1. SnGa₅Ba₅ (P6̄m2): rev-vdW-DF2 computed band gap 0.0 eV
2. MnMoV₆ (Cmmm): OFR2 computed band gap 0.0 eV
3. PbPu (Cmmm): DFT-HSE06 computed band gap 0.0 eV
4. HfScNO₂ (I2₁2₁2₁), biaxial ε∥ = -1%, (001) plane: DFT-PBEsol computed band gap 2.2 eV
5. Bi₅SnBa₂ (I4mm): HISS computed band gap 0.0 eV
6. HfMn2AsP (P4/mmm): PBEsol+DMFT computed band gap 0.0 eV
7. InSc₂S (R3m): optB88-vdW computed band gap 0.0 eV
8. NbMo2S4Se2 (P3m1): LAK computed band gap 0.0 eV
9. Au2AlGaSSe3 (P1): MN15-L computed band gap 1.8 eV
10. GaCdMn₄C₂ (P6̄m2): DFT-PBEsol computed band gap 0.0 eV
11. Lu3CuGeS7 (P63), at 10 GPa: DFT-PBEsol computed band gap 1.5 eV
12. Ga₄Si₂TeSe (I4̄), under an applied pressure of 2 GPa: DFT-HSE06 computed band gap 1.3 eV
13. CaSb (P6₃/mmc), biaxial ε∥ = +3%, (0001) plane: LAK computed band gap 0.0 eV
14. Sc4CoGa3 (Pmm2): BEEF-vdW computed band gap 0.0 eV
15. Fe2NiB (I-4), -0.5% uniaxial strain along [001]: PBEsol+DMFT computed band gap 0.0 eV
16. Cr₂Ti₃C₂N₃ (I4mm), under an applied pressure of 12 GPa: DFT-HSE06 computed band gap 0.0 eV
17. Zn₃Pb₂MgTe₆ (Pmm2): SCAN computed band gap 0.8 eV
18. GaAuAg₂F₆ (C2/m): DFT-r2SCAN computed band gap 1.5 eV
19. R-Nb₂O₅ (C2/m): DFT-PBEsol computed band gap 2.2 eV [expt.: Nb2O5 (amorphous): band gap 3.4 eV]
20. ZrHfSeO₅ (Pm): DD-r2SCANH computed band gap 2.3 eV
21. SnSr₃Se (Pm3̄m): DFT-HSE06 computed band gap 0.3 eV
22. Ga₃In₂As₂Sb₃ (R3m), biaxial ε∥ = +1.6%, (0001) plane: DFT-HSE06 computed band gap 0.0 eV
23. SmTeF (P4/nmm): DFT-r2SCAN computed band gap 0.0 eV
24. PoSe3 (Im-3m), +0.75% biaxial strain in the (001) plane: r2SCAN+SOC computed band gap 0.0 eV
25. SrCs₂Te₂O₈ (R3̄m): MS0 computed band gap 3.3 eV
26. C₁₀H₁₈ (P2₁/c), under an applied pressure of 2 GPa: SCC-DFTB+LJ (tight binding) computed band gap 11.7 eV
27. Bi₂In₄Se₉ (P1̄): HSE06+D3(BJ) computed band gap 1.1 eV
28. HgAg₃Y₄ (P4/mmm): DFT-HSE06 computed band gap 0.0 eV
29. Ta₂AlLaO₈ (I4̄): DFT-HSE06 computed band gap 4.6 eV
30. Pt₇Rh₂ (P3̄1m): HISS computed band gap 0.0 eV
31. Al₄TiIr₃ (P2/m): PBEsol+DMFT computed band gap 0.0 eV
32. AgAsF₄ (Pmn2₁), lattice fixed to that of AgSbF₄: HSE06@PBE computed band gap 3.9 eV